Computed values

HSE run on Cd₃Zn₂Se₂Te₃ (R3m), ε_biax = -0.75% in the (0001) plane finished: strain along the (0001) plane normal = 0.536 %
r2SCAN+rVV10 run on ScInSb₂S₆ (R3m), ε_biax = -3% in the (0001) plane finished: strain along the (0001) plane normal = 2.374 %